When tetragonal Sr₂Rh₃AuSn₄ (P-4m2) is calculated with DFT-r2SCAN, the principal EFG component V_zz at the Au site is 13.1 ×10²¹ V/m² and the Au-site field-gradient asymmetry parameter is 0.00.
We ran DFT-HSE06 on S on P's site in Ag3Sn2Si3P6 (I-43m) and found that its (+/0) CTL above the VBM is 0.28 eV, its (+/0) CTL below the CBM is 0.23 eV, its (0/−) CTL above the VBM is 0.46 eV and its (0/−) CTL below the CBM is 0.05 eV.
We ran DFT-r2SCAN on tetragonal Sr₅Si₂As (I4/mcm) and found that its Si 3p orbital occupancy per atom is 4.1, its normalized first moment of the occupied Si 3p projected density of states about the VBM is -1.54 eV, its As 4s orbital occupancy per atom is 1.8, its normalized first moment of the occupied As 4s projected density of states about the VBM is -10.20 eV, its As 4p orbital occupancy per atom is 4.9 and its normalized first moment of the occupied As 4p projected density of states about the VBM is -2.19 eV.
We ran DFT-r2SCAN on the 193Ir Mössbauer spectrum of tetragonal IrPd₂Pt (P4mm) and found that its quadrupolar splitting for Ir is 0.12 mm/s, its principal EFG component V_zz at the Ir site is 0.77 ×10²¹ V/m² and its Ir-site field-gradient asymmetry parameter is 0.00.